{"compound": "F_O defect in amorphous InGaZnO4 with a low mass density of 5.53 g cm⁻³", "system": "fourfold-coordinated O site, originally 1.86 Å from Ga, 1.94 Å from Zn, 2.32 and 2.40 Å from two In", "method": "HSE06", "remark": "a learned potential made the glass; not checked against measurements; one site in one model", "Fermi level, counted upwards from the conduction band minimum, at which the ion takes two electrons and parts into a neutral O vacancy and a distant ion (charge +1) [eV]": 0.39}